[r2SCAN] reduced-density amorphous InGaZnO4 (ρ = 5.24 g cm⁻³), O atom (bonded to 1 In, 1 Ga and 1 Zn; 2.76 Å from the defect) at an O vacancy holding one H (charge +1; as H on metal; the missing O was bonded to 1 In, 2 Ga and 1 Zn; nearest metals Ga at 2.0 Å, Ga at 2.0 Å, Zn at 2.1 Å, In at 2.4 Å and Zn at 3.7 Å) (remark: not checked against measurements; a learned potential made the glass; the structure isn't a minimum in HSE06; without the cell's charged background, about 0.2 eV higher per unit of positive charge; with the core hole its sign may differ): initial-state contribution to the O 1s binding energy shift from the average over O atoms in the defect-free film = -0.27 eV, initial-state chemical shift of the O 1s XPS binding energy from the same atom's defect-free value = 0.41 eV